Simulation summary

With r2SCAN+rVV10, we obtain for the band of the bend of OH bonded to Si (mixed with the Si-O stretch of OH bonded to Si; motion of the slab's own bonds; the lower in wavenumber of 2 such; 3 modes per cell) at the reacting site after the step B-O-H* + HfCl4 → B-O-HfCl3* + HCl (earlier: BCl3 binds at O-H and loses Cl as HCl, then H2O replaces the grafted group's Cl with OH, releasing HCl (twice)) on hydroxylated (101) face of α-cristobalite SiO₂ with 4.9 OH nm⁻² present as single silanols (A_cell = 1.6 nm²) (remark: not checked against measurements; the product may have lower forms) an integrated IR absorption intensity per cell, polarised along the surface normal of 230 km/mol.

Calculations on the band of the torsion of OH bonded to Hf (mixed with the motion of the slab's own bonds; one mode per cell) at the reacting site before the step O-H* + TiCl4 → O-TiCl3* + HCl on hydroxylated monoclinic HfO2(-111), with 2.3 terminal OH and 2.3 bridging OH per nm² (1.3 nm² cell) with PBEsol (remark: not checked against measurements; less sure, as it couples to atoms that were held) yield an integrated IR absorption intensity per cell, polarised along the surface normal of 30 km/mol.

Calculations on the band of the Si-Si stretch of SiH3 bonded to Si (mixed with the motion of the slab's own bonds; one mode per cell) at the reacting site after the step Si2H6(g) → Si2H5* + H* (at the two atoms of one dimer (bare Si and bare Si)) on clean Si₀.₂₅Ge₀.₇₅(001) (2 × 1) (A_cell = 2.5 nm²) with PBEsol (remark: not checked against measurements; the product may have lower forms; rough, from few k-points) yield an IR band intensity per simulation cell (sum over both field directions parallel to the surface) of 18 km/mol.

With rev-vdW-DF2, we obtain for the band of the torsion of OH bonded to Ga (mixed with the bend of OH bonded to In and Zr; 2 modes per cell) at the reacting site after the step O-ZrCl3* + H2O → O-ZrCl2(OH)* + HCl (earlier: ZrCl4 binds at O-H and loses Cl as HCl) on amorphous InGaZnO4 with 6.9 OH per nm² (1.2 nm² cell) (remark: not checked against measurements; one small patch, and a learned potential made the glass; other bonds also changed, which the equation doesn't show; the product may have lower forms) an integrated IR absorption intensity per cell, polarised along the surface normal of 53 km/mol.

Calculations on the band of the symmetric Mo-O stretch of O bonded to Mo and Rh (one mode per cell) at the reacting site after the step MoO2Cl2 → MoO2Cl* + Cl* on bare (111)-oriented Rh (A_cell = 1.0 nm²) with r2SCAN+rVV10 (remark: not checked against measurements; the product may have lower forms) yield an integrated IR absorption intensity per cell, polarised along the surface normal of 1.5 km/mol.

With r2SCAN+rVV10, we obtain for the band of the rock of CH3 bonded to Si (mixed with the antisymmetric Si-C stretch of CH3 bonded to Si; the 4th highest in wavenumber of 4 such; 2 modes per cell) at the reacting site after the step SiMe3(NMe2) → SiMe3* + NMe2* on uncovered InP(110) (A_cell = 1.5 nm²) (remark: not checked against measurements; the product may have lower forms) an integrated IR absorption intensity per cell, polarised along the surface normal of 0.1 km/mol.

With rev-vdW-DF2, we obtain for the band of the rock of NH2 bonded to Hf and Si (mixed with the Si-N stretch of NH2 bonded to Hf and Si; one mode per cell) at the reacting site before the step N-HfCl(NH2)2* + NH3 → N-Hf(NH2)3* + HCl (earlier: HfCl4 binds at N-H and loses Cl as HCl, then NH3 replaces the grafted group's Cl with NH2, releasing HCl (twice)) on β-Si3N4(0001) with 6.0 NH2 and 6.0 NH per nm² (1.5 nm² cell) (remark: not checked against measurements; less sure, as it couples to atoms that were held) an integrated IR absorption intensity per cell, polarised along the surface normal of 0.0 km/mol.

Calculations on the band of the antisymmetric B-H stretch of BH2 bonded to Si (one mode per cell) at the reacting site after the step BH3(g) → BH2* + H* (at two bonded surface atoms (bare Si and bare Si)) on otherwise hydrogen-terminated Si(110) surface (A_cell = 1.3 nm²) with rev-vdW-DF2 (remark: not checked against measurements; the product may have lower forms) yield an integrated IR absorption intensity per cell, polarised along the surface normal of 0.8 km/mol.